| compound | space group | case | functional | result |
|---|---|---|---|---|
| orthorhombic TiCuAl | Immm | on the lattice of TiAuAl | vdW-DF3-opt2 | N(E) within ~0.2 eV of EF 0.983 states/eV per atom |
| ScZrO | P4/nmm | - | PBEsol | lowest ω_opt(Γ) (< 0 if imaginary) 115.9 cm-1; phonon resistivity ρph perpendicular to c at T = 300 K 55.59 micro-ohm cm; ρph(300 K) along c 32.50 micro-ohm cm; λep 0.658; electron mean free path λ (300 K) 2.805 nm |
| cubic Rh2Sb | Fm-3m | - | PBEsol | computed VBM–CBM gap 0.00 eV |
| cubic NiCu | Pm-3m | - | WC | computed VBM–CBM gap 0.00 eV |